DFT results

| Formula | Symmetry | System | Method | Result | observed |
|---|---|---|---|---|---|
| PdAs2 | Pa-3 | - | r2SCAN meta-GGA | density 7.77 g/cm³; energy above competing phases -97 meV/atom; cohesive energy 3.63 eV/atom; states at Fermi level 0.15 per eV per atom | density 7.93 g/cm³ (pyrite, single crystal, calculated from the measured unit cell) |
| Al1 Mn3 Nb2 | P6_3/mmc | - | r2SCAN meta-GGA | largest atomic moment 2.83 μB; magnetisation 0.00 T; size of the spin polarisation at Fermi level 0.00 %; lead of parallel spins over the best other order -185 meV per magnetic atom | - |
| Co1 O16 Zr7 | P1 | - | r2SCAN meta-GGA | density 5.73 g/cm³; cohesive energy 7.09 eV/atom | - |
| Ir1 Ni1 O4 | P2/c | (010) surface | r2SCAN meta-GGA | surface energy 1.14 J/m² | - |